{"formula": "SnGeO4", "sg": "Pbcn", "case": "gap: HSE06, wavelength: 589, thickness: 500", "xc": "r²SCAN with independent particles and HSE06's gap, at long wavelengths", "index of refraction n(λ → ∞) at the independent-particle level": 1.94, "static birefringence Δn (IPA)": 0.043}
{"formula": "HfNbMoN3", "sg": "R3", "xc": "r2SCAN meta-GGA", "modulus of elasticity in shear [GPa]": 228, "Young's modulus [GPa]": 554}
{"formula": "RbLuZr2O6", "sg": "R-3", "xc": "r2SCAN meta-GGA", "mean atomic volume [Å³/atom]": 19.0}
{"formula": "Ba18Y11BiMo6O54", "sg": "C2/m", "xc": "r2SCAN meta-GGA", "mean atomic volume [Å³/atom]": 15.5}
{"formula": "Ni(BF4)F", "sg": "P4/n", "xc": "r²SCAN+U", "net spin moment [Bohr magnetons per atom]": 0.00}
{"formula": "MgZn2Te2Se", "sg": "P3m1", "xc": "r²SCAN+rVV10", "net spin moment [Bohr magnetons per atom]": 0.00}
{"formula": "KAgS", "sg": "Cmcm", "xc": "r²SCAN+rVV10", "net spin moment [Bohr magnetons per atom]": 0.00}
{"formula": "LuZrF7", "sg": "P2_1", "xc": "r2SCAN meta-GGA", "mass per unit volume [g/cm3]": 4.91, "signed distance to the hull of all other phases (positive above) [meV/atom]": 18, "atomization energy per atom [eV atom⁻¹]": 5.98}
{"formula": "Ti2BN", "sg": "Cm", "xc": "r2SCAN meta-GGA", "modulus of elasticity in shear [GPa]": 168, "Young's modulus [GPa]": 407}
{"formula": "NaHf4Sn2B6", "sg": "P-3m1", "xc": "r2SCAN meta-GGA", "mean atomic volume [Å³/atom]": 13.9}
{"formula": "Al2TaSe4", "sg": "P-3m1", "xc": "r²SCAN+rVV10", "mean atomic volume [Å³/atom]": 23.0}
{"formula": "Ti3VC3N", "sg": "Pm-3m", "case": "dilute Cu impurity", "xc": "r2SCAN meta-GGA", "enthalpy of solution of Cu [eV]": 2.92, "heat of solution of copper at its solubility limit [eV]": 2.92, "volume change per Cu solute atom [Å^3]": 8.8, "solution enthalpy difference (at saturation minus from the element) [eV]": 0.00}
{"formula": "MnGa(AsF6)F6", "sg": "P1", "xc": "r²SCAN+U+rVV10", "mean atomic volume [Å³/atom]": 11.7}
{"formula": "L10 PdAg", "sg": "P4/mmm", "xc": "r2SCAN meta-GGA", "formation energy from the elements [eV atom⁻¹]": -0.06}
{"formula": "LaAc3Fe2Ga2O12", "sg": "R32", "xc": "r2SCAN meta-GGA", "mean atomic volume [Å³/atom]": 12.4}
{"formula": "Zr2FeAl3", "sg": "P6_3/mmc", "xc": "r2SCAN meta-GGA", "signed distance to the hull of all other phases (positive above) [meV/atom]": 0}